Calculated properties

Compound & Case & Method & net unpaired spin on all carbon atoms combined [electrons] & net unpaired spin on all magnesium atoms combined [electrons] & net unpaired spin on all silicon atoms combined [electrons] \\
\hline
3C-SiC & substitutional Mg on the Si site (Mg_Si), 3C host, spin-1 defect in charge state 0, symmetry close to C_3v & HSE & 1.85 & 0.10 & 0.05 \\